formula  space group  case  method  remark  result
N on O's site near the interface of amorphous Al2O3 on β-Ga2O3(-201)  -  3.3 Å on the β-Ga₂O₃ side of interface 1  HSE06  one site in one model; includes a wider rearrangement of the stack; an unsure charge correction; this method missed its lab check  defect transition energy (+5/+2) measured upward from the top of the β-Ga₂O₃ valence band 0.99 eV
an O vacancy with added N near the interface of monoclinic HfO2(001) on amorphous SiO2  -  0.5 Å into the monoclinic HfO2 from interface 2  HSE06  one site in one model  net spin moment, q = +2 1 Bohr magnetons; shortest interatomic distance from the N atom to a bonded neighbour, Si, charge state +2 1.724 Å; IAO atomic charge of N for the defect in charge state +2 -0.75 e; largest Hirshfeld-projected spin on any one atom, an N atom, charge state +2 0.73 Bohr magnetons
Ti substituting for Si at the coincidence interface of tetragonal WSi2(110) with Ti-terminated TiN(111)  -  one solute atom per 0.71 nm², matched at 4:9 surface cells, rotated by 0.2°, TiN strained by 1.2% and 0.4%  r²SCAN  not checked against measurements; an idealized interface, with no sites tried inside the TiN  minimum segregation energy over all sites, relative to a substitutional site in bulk WSi₂ (negative if bound) -0.70 eV
amorphous HfO₂ slab bearing 6.7 F atoms per nm² of surface  -  band of the antisymmetric Hf-O stretch of O bonded to three Hf (mixed with the Hf-F stretch of F bonded to Hf; one mode per cell), lateral cell size 1.2 nm²  PBEsol  one small patch, and a learned potential made the glass  average bond length for the stretching mode 2.012 Å
CdF₂(111) facet  -  ligand transfer F* + TiCl4 → Cl* + TiFCl3, which hands Cl to a top Cd atom (originally bonded to 7 F), lateral cell area of 1.50 nm²  r²SCAN+rVV10  -  change in zero-point energy from the adsorbed state to the transition state 0.00 eV; ZPE(TS) − ZPE(separated reactants) 0.03 eV; ΔZPE of adsorption before reaction 0.04 eV; ZPE correction to the reaction energy (separated reactants → separated products) 0.01 eV
D022 Al3Ti(112) / 7 atomic planes of N-terminated rock-salt TiN(111) / D022 Al3Ti(112) junction  -  bottom/middle/top, surface cell ratio 3:10:3, ε_max = 2.9%, in-plane rotation of close-packed rows between adjacent crystals 28° (lower interface), 28° (upper interface), leads co-oriented  r²SCAN  an idealized interface; a lower structure may exist  interfacial separation between TiN and the overlying Al₃Ti 1.03 Å; minimum N-Al distance at the interface between the TiN and the upper Al₃Ti 1.93 Å; minimum N-Ti distance at the interface between the TiN and the upper Al₃Ti 1.98 Å; minimum Ti-Al distance at the interface between the TiN and the upper Al₃Ti 2.84 Å; shortest Ti-Ti distance (between the TiN and the upper Al3Ti) 2.88 Å
H-loss step CH₃C(O)CHCCH* → CH₂C(O)CHCCH* + H* on the ScSi(010) slab (Sc/Si-terminated, bulk cell edges c < a < b)  -  -  rev-vdW-DF2  -  transition-state C–H bond length for the bond being broken 1.63 Å; magnitude of the TS imaginary frequency with the slab atoms held fixed 1025 1/cm; Q_ads^TS (Bader, net) -3.13 e; zero-point energy contribution to the forward activation barrier -0.16 eV
perovskite BaTiO₃ with 2 substitutional Gd_Ba and 1 V_Ba in 8 formula units  -  minimum-energy configuration among those sampled, fully optimized, P4mm symmetry, a ≤ b ≤ c in pseudocubic notation  r²SCAN+rVV10  not checked against measurements; functionals give different forms of the perovskite cell  a-axis lattice constant 3.872 Å; b 3.872 Å; c-axis lattice constant 4.193 Å; cell volume per formula unit 62.87 Å^3; mean bridging-anion bond angle between neighbouring octahedra 161.6 °
ordered AlSb₀.₇₅As₀.₂₅  P4̄3m  vanadium-on-aluminum substitution, alloy with an ordered atomic arrangement  HSE06  this method missed its lab check on levels  ZPL for capture of a valence-band hole (initial charge state -1) 0.88 eV; reorganization energy for hole capture by the q = -1 defect 0.16 eV; mean phonon energy of the q → q + 1 hole-capture transition with q = -1 25 meV; lower bound on the HR factor for hole capture at charge -1 6.3; classical hole capture barrier from the configuration coordinate diagram (initial charge -1) 0.83 eV; vertical emission energy for radiative hole capture by the -1 state 0.72 eV
In-Ga-Zn oxide (amorphous, 5:1:6 metal atomic ratio)  -  Zn atom (bonded to 3 O and 1 H; to 4 O without the defect; 1.89 Å from the defect) at an O vacancy holding one H (charge +1; as H on metal; the missing O was bonded to 4 Zn; nearest metals Zn at 1.9 Å, Zn at 1.9 Å, Zn at 1.9 Å, Zn at 2.2 Å and Ga at 3.4 Å)  r²SCAN  such values missed their lab check; a learned potential made the glass  ⁶⁷Zn quadrupole coupling C_Q (eQV_zz/h) 24.7 MHz; electric field gradient asymmetry parameter 0.84
isolated Al adatom at the A-type step (square microfacet) of Ti(0001)  -  -  PBEsol  -  E(step foot) − E(terrace) -0.576 eV
In-Ga-Zn oxide (amorphous, 3:1:2 metal atomic ratio)  -  metal with a share of the trapped electrons at an O vacancy (charge 0)  r²SCAN  such values missed their lab check; a learned potential made the glass; some sites include a lasting rearrangement of the glass  ⁷¹Ga QCC magnitude (C_Q), avg. of 6 sites where the metal is Ga 14.5 MHz; lowest absolute value of e²qQ/h (C_Q) for ⁷¹Ga among 6 such sites occupied by gallium 9.8 MHz; absolute ⁷¹Ga C_Q (highest of 6 sites where that metal is Ga) 20.3 MHz; 1σ variability of the ⁷¹Ga QCC magnitude (C_Q) among 6 Ga sites 4.7 MHz
reaction Al(C₂H₅)₂* + CuCl* → Al(C₂H₅)₂Cl* + Cu* on Al/Cu-terminated η2-CuAl(001) (axes b < c < a)  -  -  r²SCAN+rVV10//rev-vdW-DF2  the same calculation in rev-vdW-DF2 missed its lab check; the path's real top is probably higher; only an estimate, as no saddle converged  reaction barrier referenced to the separately adsorbed reactants 0.72 eV
hydroxylated α-Al2O3(0001), with 5.1 terminal OH and 5.1 bridging OH per nm²  -  surface O atom (bonded to 2 H and Al; donating an H bond to O; 0.3 Å below the adsorbate-free surface's top heavy atom) beside intact adsorbed MeOH, coverage 0.73 per nm²  r²SCAN on r²SCAN+rVV10 geometries  a bond of the surface opens  Bader effective charge of oxygen in the ground state -1.38 e; Bader charge on O in the core-hole state, including the charge of the hole -0.86 e
bare Ru(0001)  -  band of the antisymmetric Ru-O stretch of O bonded to C and three Ru (mixed with the skeletal bend at Ru bonded to O and 9 Ru; 2 modes per cell) at the reacting site before the step OMe* → O* + CH3* (earlier: OMe is adsorbed alone), 1.0 nm² cell  PBEsol  such values missed their lab check in r2SCAN+rVV10  intensity-weighted band center in the harmonic approximation 330 1/cm
diffusion of the pair of substitutional Cl and a vacancy on Ir sites along the Σ3 (112)[11̄0] symmetric tilt grain boundary in CsCl-type IrAl  -  -  RPBE  not checked against measurements  E_segr vs the same defect in bulk IrAl (<0 = bound) -1.44 eV